| formula | symmetry | system | theory | result |
|---|---|---|---|---|
| SrAgAu | P-6m2, No. 187 | - | r2SCAN | gold electric field gradient (Vzz) 23.1 ×10²¹ V/m²; (Vxx − Vyy)/Vzz at the Au site 0.00; abs(CQ) for Au 306 MHz; highest nuclear quadrupole resonance frequency of gold 153 MHz |
| Sr3Cr2O7 | Cmce, No. 64 | - | r2SCAN+U | chromium electric field gradient (Vzz) -6.35 ×10²¹ V/m²; (Vxx − Vyy)/Vzz at the Cr site 0.18; abs(CQ) for Cr 23.0 MHz; highest nuclear quadrupole resonance frequency of chromium 11.6 MHz |
| Pt2AuZn4 | Cmmm, No. 65 | - | r2SCAN | luminous transmittance T_lum for a 10 nm thin film 31 % |
| Mn3PSe8 | R-3m | - | r2SCAN + spin-orbit coupling | magnetocrystalline anisotropy K -0.42 MJ/m³; E_MAE -0.23 meV per magnetic atom |
| CdIn4As4S | R3m, No. 160 | substitutional Li impurity at the Cd site (Li_Cd) | HSE06 | trap level Et − Ev (0/-1) 0.04 eV; trap depth Ec − Et (0/-1) 0.44 eV |
| TaVCSe2 | P3m1 | - | r2SCAN+rVV10 | C14 0.1 GPa |
| rhombohedral LiCoO2 (0001)/orthorhombic FeSe2 (001) interface | - | - | r2SCAN+rVV10 with HSE06 band edges | valence band step from FeSe2 to LiCoO2 -1.13 eV; conduction band step from FeSe2 to LiCoO2 1.56 eV |
| Zr6Pt7Al16 | Fm-3m, No. 225 | - | r2SCAN | lowest bulk plasmon energy 17.53 eV |